Simulation summary

baddeleyite (zirconium(IV) oxide), Zr_i, charge -1, spin 1/2, about C1 symmetry, nucleus: Zr with 7 O at 2.14 to 2.31 Å and 1 Zr at 2.67 Å, with the most spin | HSE (remark: hardly checked against measurements for such a metal; the orbital term is left out, and may be large; the isotropic part lacks core polarization) | ⁹¹Zr anisotropic hyperfine coupling constant b (A∥ = a + 2b): -15.1 MHz